First-principles data

Mn2LaSi2N [Cmmm, #65]; PET-OMat-S (machine-learned potential); formation energy per atom: -0.60 eV per atom
MnMg3N2O [P4/mmm, #123]; HSE (remark: doubtful); formation energy per atom: -1.10 eV per atom
Mo6SnGe [P4/mmm]; DFT-LDA (remark: doubtful: it includes the strain energy of another functional's geometry); formation energy per atom: 0.17 eV per atom
Heusler AlCo2Nb [Fm-3m, #225]; r²SCAN; formation energy per atom: -0.49 eV per atom
Co2MgAsP [Cm, #8]; r²SCAN+rVV10 (remark: doubtful: it includes the strain energy of another functional's geometry); formation energy per atom: -0.38 eV per atom
Ti-Pd-Ni-Ga compound TiPdNiGa [F-43m, #216]; rSCAN (remark: doubtful: it includes the strain energy of another functional's geometry); formation energy per atom: -0.59 eV per atom
lithium silver hafnium telluride LiAg3HfTe4 [P-43m, #215]; PET-MAD-S 1.6 (machine-learned potential); formation energy per atom: -0.56 eV per atom
fluorite-type lead(IV) oxide; HSE06+D3(BJ) (remark: doubtful: it includes the strain energy of another functional's geometry); formation energy per atom: -0.72 eV per atom [measured: PbO2 (tetragonal, P42/mnm): formation enthalpy = -277 kJ/mol, or -0.957 eV/atom]
Pb3SnSSe3 [I4mm, #107]; r²SCAN; formation energy per atom: -0.61 eV per atom
vanadium iron telluride V4FeTe4 [I4/m, #87]; GGA-PBEsol; formation energy per atom: -0.29 eV per atom
La-Cu-Ga compound La3Cu2Ga2 [C2/m, #12]; optPBE-vdW (remark: doubtful: it includes the strain energy of another functional's geometry); formation energy per atom: -0.43 eV per atom
C4I2F6Te [C2/c]; r²SCAN+D3(BJ); formation energy per atom: -0.82 eV per atom